First-principles data

GLLB-SC run on elpasolite dipotassium sodium hexafluoroaluminate, biaxially strained by +1.5% in the (111) plane, cell otherwise fixed finished: average electron effective mass = 0.61 m₀